First-principles data

formula  symmetry  case  functional  remark  result
Zn2AsBr  R3m, no. 160  under uniaxial strain of +2.25% in the [11-20] direction  DFT-LDA  without LO-TO splitting  top optical phonon 275 cm-1
Sc3Ru2  P63/m  -  r2SCAN meta-GGA  -  density 5.682 g/cm³; mean distance to the nearest neighbour 2.630 Å; lattice constant a 7.028 Å; lattice constant c 4.605 Å; mean distance from the Sc site to its 13 nearest neighbours 3.141 Å
ordered Ge0.2Si0.8  R3m, no. 160  -  GFN1-xTB (tight binding)  -  mean electron mass 0.35 m_e
Cs2Zn3N2O  P6/mmm  -  MACE-MPA-0+D3(BJ) (machine-learned potential)  -  volume 28.4 Å³/atom
lithium bromide  -  2D sheet, both in-plane lattice constants changed by +1.6%  DFT (PBEsol)  -  lowest optical phonon at the zone centre (negative if imaginary) 61.68 cm⁻¹
zinc metasilicate  Imm2, no. 44  biaxially strained by +2% in the (010) plane  PBEsol+D3  -  hole mass (harmonic mean over directions) 0.951 m_e
lanthanum orthoantimonate  Cmc21, no. 36  -  SevenNet-0 (machine-learned potential)  -  lowest optical phonon at the zone centre (negative if imaginary) 88.87 cm⁻¹
GdCr2Ge2  I4/mmm, no. 139  -  DFT (PBEsol)  -  density of states within about 0.2 eV of the Fermi level 0.957 states/eV per atom; largest spin moment on one atom 6.793 μB